Calculated properties

With HSE, we obtain for scheelite-type sodium periodate a calculated E_g (direct) of 3.91 eV.